| formula | symmetry | case | theory | largest principal value of the long-wavelength refractive index n_∞ | effective single-oscillator energy [eV] |
|---|---|---|---|---|---|
| Sr3Ca2YAlSn5O18 | P21/m | - | r2SCAN with the gap of HSE06, with independent particles | 1.95 | 10.3 |
| ZnAl2SiN4 | No. 31 | gap: G0W0 | r2SCAN with the gap of G₀W₀@r2SCAN, with independent particles | 2.03 | 10.6 |
| Ca4GeSi3N8 | P-4 | - | r2SCAN with the gap of HSE06, with independent particles | 2.13 | 8.9 |
| garnet Li3Lu3Te2O12 | - | - | r2SCAN with the gap of HSE06, with independent particles | 1.88 | 11.2 |
| Sc2Hf5O13 | No. 146 | - | r2SCAN with the gap of HSE06, with independent particles | 2.08 | 10.5 |
| LiSr3Y3Sn5O18 | No. 11 | - | r2SCAN with the gap of HSE06, with independent particles | 1.98 | 10.0 |
| MgBe7Te8 | No. 5 | - | r2SCAN+rVV10 with the gap of HSE06, with independent particles | 2.58 | 6.1 |
| TaBO4 | No. 88 | - | r2SCAN with the gap of HSE06, with independent particles | 2.23 | 9.1 |
| CaSiN2 | Pna21 | - | r2SCAN with the gap of HSE06, with independent particles | 2.07 | 8.9 |
| HfTa3SiB3O16 | No. 115 | - | r2SCAN with the gap of HSE06, with independent particles | 2.10 | 10.2 |
| Lu3Mg2AlTi2O12 | No. 142 | - | r2SCAN with the gap of HSE06, with independent particles | 1.95 | 10.2 |
| wurtzite BeTe | P63mc | - | r2SCAN+rVV10 with the gap of HSE06, with independent particles | 2.63 | 6.1 |
| Lu3YO6 | Ia-3 | - | r2SCAN with the gap of HSE06, with independent particles | 1.92 | 10.8 |
| Bi2SbAsO8 | No. 4 | - | r2SCAN+rVV10 with the gap of HSE06, with independent particles | 2.22 | 8.4 |
| SrBi2Ta2O9 | No. 139 | - | r2SCAN with the gap of HSE06, with independent particles | 2.26 | 8.0 |
| LaYScAlO6 | No. 4 | - | r2SCAN with the gap of HSE06, with independent particles | 2.00 | 10.6 |